DFT-r2SCAN run on Al-substituting Cl at the [001] symmetric tilt Σ5 (310) grain boundary in CsCl-type NiAl, solute coverage of one atom per 0.78 nm² (remark: not checked against measurements; the solute relaxes over 1 Å off that site) finished: solute binding energy at the most stable site relative to a substitutional site in bulk NiAl, negative if bound = -2.09 eV